When the (100) surface of Hg2ZnSTe2 in I-4m2 (6.5 Å film) is calculated with DFT-r2SCAN, the electron affinity (EA) is 4.23 eV.

We ran r2SCAN+rVV10 on rhombohedral Fe2 Mn1 Ni2 in #166 and found that its DOS near E$_F$ (about ±0.2 eV) is 0.780 states/eV per atom, its near-E$_F$ spin polarization is -63.24 % and its largest local magnetic moment (spin contribution) is 3.662 Bohr magnetons.

We ran DFT-PBEsol on tetragonal Co2 Ge1 Nb2 Si1 in #115 and found that its G$_{VRH}$ is 110.4 GPa, its Hill Young's modulus E$_H$ is 280.7 GPa, its NbCoGe–NbCoSi mixing energy (F$\bar{4}$3m endmembers as reference) is 0.348 meV atom⁻¹, its ν (Hill average) is 0.271, its longitudinal sound speed in the polycrystalline material is 6.792 km/s and its speed of sound (shear waves, polycrystal) is 3.805 km/s.

When the (100) monoclinic Mg2 N2 Zn1 surface in #12 (4.6 Å film) is calculated with MACE-MPA-0 (machine-learned potential), the surface energy is 1.63 J m⁻².

When a neutral Cu vacancy in CrCuAl in P4/nmm (24-atom cell, from the pure elements) is calculated with PET-OMat-S (machine-learned potential), the formation energy E$_f$ is 0.88 eV.

When the (101) surface of Nb4CoAs in P4/mcc (7.8 Å film) is calculated with r2SCAN+rVV10, the electron work function is 4.16 eV.

When orthorhombic Al1 S3 Y4 in #65 is calculated with DFT-r2SCAN, the lattice parameter a is 8.173 Å, the lattice parameter b is 11.40 Å and the cell length c is 3.902 Å.

We ran HSE06+D3 on monoclinic Hf1 Se6 Sn1 Ti1 in #8 and found that its theoretical E$_{gap}$ is 0.81 eV.